{"compound": "layered LiRhO2", "space_group": "R-3m", "system": "hole carriers", "method": "r²SCAN+SOC", "peak relaxation-time-normalized power factor at room temperature [×10¹⁰ W/(m K² s)]": 30, "peak relaxation-time-normalized power factor at 600 K [×10¹⁰ W/(m K² s)]": 37, "peak relaxation-time-normalized power factor at 900 K [×10¹⁰ W/(m K² s)]": 35}
{"compound": "Zr2Pt2AlSb", "space_group": "I-42d", "system": "n-type carriers", "method": "r²SCAN+SOC", "remark": "The undoped crystal's own electrons and holes change the coefficient by 10 μV/K or more up to 10¹⁸ per cm³ at 900 K, and the second set's often at heavier doping and lower temperature too. Those values hang on the gap, and on giving electrons and holes the same relaxation time. HSE06 gives these bands a gap of 1.33 eV", "peak relaxation-time-normalized power factor at room temperature [×10¹⁰ W/(m K² s)]": 13, "peak relaxation-time-normalized power factor at 600 K [×10¹⁰ W/(m K² s)]": 31, "peak relaxation-time-normalized power factor at 900 K [×10¹⁰ W/(m K² s)]": 53}
{"compound": "MgSO4", "space_group": "Cmcm", "system": "n-type carriers", "method": "r²SCAN+SOC", "peak relaxation-time-normalized power factor at room temperature [×10¹⁰ W/(m K² s)]": 3.0, "peak relaxation-time-normalized power factor at 600 K [×10¹⁰ W/(m K² s)]": 8.2, "peak relaxation-time-normalized power factor at 900 K [×10¹⁰ W/(m K² s)]": 15}
{"compound": "tetragonal Na3PS4", "space_group": "P-421c", "system": "n-type carriers", "method": "HSE06+SOC", "peak relaxation-time-normalized power factor at room temperature [×10¹⁰ W/(m K² s)]": 3.2, "peak relaxation-time-normalized power factor at 600 K [×10¹⁰ W/(m K² s)]": 8.5, "peak relaxation-time-normalized power factor at 900 K [×10¹⁰ W/(m K² s)]": 15}
{"compound": "BaCaSi", "space_group": "P4/nmm", "system": "n-type carriers", "method": "r²SCAN+SOC", "remark": "The undoped crystal's own electrons and holes change the coefficient by 10 μV/K or more up to 10¹⁸ per cm³ at 300 K, up to 10¹⁹ at 600 K and up to 10¹⁹ at 900 K, and the second set's often at heavier doping and lower temperature too. Those values hang on the gap, and on giving electrons and holes the same relaxation time. r2SCAN usually makes a gap too narrow. HSE06 gives these bands a gap of 0.44 eV", "peak relaxation-time-normalized power factor at room temperature [×10¹⁰ W/(m K² s)]": 2.5, "peak relaxation-time-normalized power factor at 600 K [×10¹⁰ W/(m K² s)]": 6.6, "peak relaxation-time-normalized power factor at 900 K [×10¹⁰ W/(m K² s)]": 11}
{"compound": "BaAuSe3", "space_group": "P21/m", "system": "hole carriers", "method": "r²SCAN+SOC", "remark": "The undoped crystal's own electrons and holes change the coefficient by 10 μV/K or more up to 10²¹ per cm³ at 300 K, up to 10²¹ at 600 K and up to 10²¹ at 900 K, and the second set's often at heavier doping and lower temperature too. Those values, of which some even have their sign reversed, hang on the overlap, and on giving electrons and holes the same relaxation time. r2SCAN can close a real gap. HSE06 gives these bands no gap", "peak relaxation-time-normalized power factor at room temperature [×10¹⁰ W/(m K² s)]": 0.028, "peak relaxation-time-normalized power factor at 600 K [×10¹⁰ W/(m K² s)]": 0.023, "peak relaxation-time-normalized power factor at 900 K [×10¹⁰ W/(m K² s)]": 0.016}
{"compound": "beta-Li2TiO3", "space_group": "C2/c", "system": "n-type carriers", "method": "r²SCAN+SOC", "peak relaxation-time-normalized power factor at room temperature [×10¹⁰ W/(m K² s)]": 13, "peak relaxation-time-normalized power factor at 600 K [×10¹⁰ W/(m K² s)]": 21, "peak relaxation-time-normalized power factor at 900 K [×10¹⁰ W/(m K² s)]": 24}
{"compound": "LSO (Lu2SiO5)", "system": "n-type carriers", "method": "HSE06+SOC", "peak relaxation-time-normalized power factor at room temperature [×10¹⁰ W/(m K² s)]": 2.8, "peak relaxation-time-normalized power factor at 600 K [×10¹⁰ W/(m K² s)]": 7.6, "peak relaxation-time-normalized power factor at 900 K [×10¹⁰ W/(m K² s)]": 14}
{"compound": "PbSnTe2", "space_group": "R3m", "system": "electrons", "method": "r²SCAN+SOC", "remark": "The undoped crystal's own electrons and holes change the coefficient by 10 μV/K or more up to 10¹⁹ per cm³ at 300 K, up to 10²⁰ at 600 K and up to 10²⁰ at 900 K, and the second set's often at heavier doping and lower temperature too. Those values hang on the gap, and on giving electrons and holes the same relaxation time. r2SCAN usually makes a gap too narrow. HSE06 gives these bands a gap of 0.16 eV", "peak relaxation-time-normalized power factor at room temperature [×10¹⁰ W/(m K² s)]": 14, "peak relaxation-time-normalized power factor at 600 K [×10¹⁰ W/(m K² s)]": 38, "peak relaxation-time-normalized power factor at 900 K [×10¹⁰ W/(m K² s)]": 63}
{"compound": "Cu3NbO4", "space_group": "I-42m", "system": "holes", "method": "HSE06+SOC", "peak relaxation-time-normalized power factor at room temperature [×10¹⁰ W/(m K² s)]": 19, "peak relaxation-time-normalized power factor at 600 K [×10¹⁰ W/(m K² s)]": 22, "peak relaxation-time-normalized power factor at 900 K [×10¹⁰ W/(m K² s)]": 20}
{"compound": "Cu2ZnSnS4", "space_group": "Pmn21", "system": "electrons", "method": "r²SCAN+SOC", "remark": "The undoped crystal's own electrons and holes change the coefficient by 10 μV/K or more up to 10¹⁸ per cm³ at 600 K and up to 10¹⁹ at 900 K, and the second set's often at heavier doping and lower temperature too. Those values hang on the gap, and on giving electrons and holes the same relaxation time. r2SCAN usually makes a gap too narrow. HSE06 gives these bands a gap of 1.22 eV", "peak relaxation-time-normalized power factor at room temperature [×10¹⁰ W/(m K² s)]": 1.3, "peak relaxation-time-normalized power factor at 600 K [×10¹⁰ W/(m K² s)]": 8.0, "peak relaxation-time-normalized power factor at 900 K [×10¹⁰ W/(m K² s)]": 17}
{"compound": "Ba2PtH6", "space_group": "Cmce", "system": "n-type carriers", "method": "r²SCAN+SOC", "peak relaxation-time-normalized power factor at room temperature [×10¹⁰ W/(m K² s)]": 16, "peak relaxation-time-normalized power factor at 600 K [×10¹⁰ W/(m K² s)]": 50, "peak relaxation-time-normalized power factor at 900 K [×10¹⁰ W/(m K² s)]": 83}